Simulation summary

* Cs2ReCl6 [Fm-3m]: r2SCAN+rVV10 and HSE06 electronic permittivity 3.01, ionic permittivity 1.93, refractive index 1.74, birefringence 0.000, reflectance below the gap 0.072, electronic polarisability 25.2 Å³ per formula unit
* CaPt3O6 [Cmmm]: DFT-r2SCAN electronic permittivity 11.0, ionic permittivity 4.15, refractive index 3.31, birefringence 0.745, reflectance below the gap 0.288, electronic polarisability 21.8 Å³ per formula unit
* PbEr2S4 [Pnma]: DFT-r2SCAN electronic permittivity 7.09, refractive index 2.66, birefringence 0.032, reflectance below the gap 0.206, electronic polarisability 27.0 Å³ per formula unit, highest polar longitudinal frequency 342 cm-1
* Ba2Ag(PO4)2 [C2/m]: DFT-HSE06 electronic permittivity 3.05, refractive index 1.75, birefringence 0.273, reflectance below the gap 0.074, electronic polarisability 21.1 Å³ per formula unit
* Sr5As3F [I4/mcm]: DFT-HSE06 electronic permittivity 7.24, refractive index 2.69, birefringence 0.091, reflectance below the gap 0.210, electronic polarisability 41.0 Å³ per formula unit
* cubic Rb2MnF6: DFT-HSE06 electronic permittivity 2.12, refractive index 1.46, birefringence 0.000, reflectance below the gap 0.034, electronic polarisability 9.85 Å³ per formula unit; vs measured: Rb2MnF6 (hexagonal, K2MnF6 type, P63mc): refractive index 1.5 (approximate, mean of weakly birefringent crystal)
* AgZn2BO4 [I-42m]: DFT-r2SCAN electronic permittivity 4.31, ionic permittivity 5.94, refractive index 2.08, birefringence 0.052, reflectance below the gap 0.122, electronic polarisability 10.4 Å³ per formula unit
* CsGdZnSe3 [Cmcm]: DFT-HSE06 electronic permittivity 4.94, refractive index 2.22, birefringence 0.294, reflectance below the gap 0.144, electronic polarisability 24.5 Å³ per formula unit
* PrBr3 [P63/m]: r2SCAN and r2SCAN+rVV10 electronic permittivity 4.27, ionic permittivity 4.35, refractive index 2.07, birefringence 0.087, reflectance below the gap 0.121, electronic polarisability 15.1 Å³ per formula unit
* Ca4ZnCoSi4O14 [P-4]: DFT-HSE06 electronic permittivity 2.81, refractive index 1.68, birefringence 0.015, reflectance below the gap 0.064, electronic polarisability 27.4 Å³ per formula unit
* K3BAs2 [C2/c]: r2SCAN and r2SCAN+rVV10 electronic permittivity 4.34, ionic permittivity 3.91, refractive index 2.08, birefringence 0.534, reflectance below the gap 0.123, electronic polarisability 22.8 Å³ per formula unit
* HfTiO4 [Cmmm]: DFT-HSE06 electronic permittivity 5.01, refractive index 2.24, birefringence 0.214, reflectance below the gap 0.146, electronic polarisability 9.40 Å³ per formula unit; vs measured: HfTiO4 (orthorhombic, Pbcn): refractive index 2.08 (film, at 550 nm, as deposited, XPS Hf:Ti 0.48:0.52)
* Ca3Mn2O8 [R-3m]: DFT-HSE06 electronic permittivity 3.89, refractive index 1.97, birefringence 0.016, reflectance below the gap 0.107, electronic polarisability 18.8 Å³ per formula unit
* C2H14F2Fe2N2O10S2 [P-1]: r2SCAN+U+rVV10 and HSE06 electronic permittivity 2.44, ionic permittivity 3.38, refractive index 1.56, birefringence 0.028, reflectance below the gap 0.048, electronic polarisability 23.1 Å³ per formula unit
* Cs2Sn2O3 [Pnma]: DFT-HSE06 electronic permittivity 3.70, refractive index 1.92, birefringence 0.109, reflectance below the gap 0.100, electronic polarisability 20.7 Å³ per formula unit
* MnSiO3 [C2/c]: r2SCAN+U and HSE06 electronic permittivity 3.00, ionic permittivity 5.42, refractive index 1.73, birefringence 0.032, reflectance below the gap 0.072, electronic polarisability 5.55 Å³ per formula unit; vs measured: MnSiO3 (amorphous, glass): refractive index 1.7 (at 589 nm); MnSiO3 (rhodonite, P-1): size of the birefringence 0.011 (single crystal, at 589 nm)
* MgGaAlS4 [I-4]: DFT-r2SCAN electronic permittivity 4.51, ionic permittivity 2.75, refractive index 2.12, birefringence 0.035, reflectance below the gap 0.129, electronic polarisability 20.0 Å³ per formula unit
* Y4Al4O11 [P1]: DFT-r2SCAN electronic permittivity 4.64, ionic permittivity 14.2, refractive index 2.15, birefringence 0.117, reflectance below the gap 0.134, electronic polarisability 26.6 Å³ per formula unit
* InGeS3 [C2/m]: r2SCAN and r2SCAN+rVV10 electronic permittivity 7.03, ionic permittivity 5.70, refractive index 2.65, birefringence 0.229, reflectance below the gap 0.204, electronic polarisability 18.0 Å³ per formula unit
* DyBi2O4Br [P4/mmm]: DFT-HSE06 electronic permittivity 5.13, refractive index 2.27, birefringence 0.157, reflectance below the gap 0.150, electronic polarisability 19.2 Å³ per formula unit
* Ca3Mn2Si4O14 [C2/c]: r2SCAN+U and HSE06 electronic permittivity 3.15, ionic permittivity 7.93, refractive index 1.77, birefringence 0.085, reflectance below the gap 0.078, electronic polarisability 27.1 Å³ per formula unit
* In2(TeO3)3 [Pnma]: DFT-r2SCAN electronic permittivity 4.45, ionic permittivity 11.0, refractive index 2.11, birefringence 0.124, reflectance below the gap 0.127, electronic polarisability 26.2 Å³ per formula unit
* delafossite YCuO2 [R-3m]: DFT-HSE06 electronic permittivity 4.08, refractive index 2.02, birefringence 0.136, reflectance below the gap 0.114, electronic polarisability 7.40 Å³ per formula unit
* Ba2CrMoO6 [I4/mmm]: r2SCAN+U and HSE06 electronic permittivity 5.45, ionic permittivity 18.9, refractive index 2.33, birefringence 0.027, reflectance below the gap 0.160, electronic polarisability 18.4 Å³ per formula unit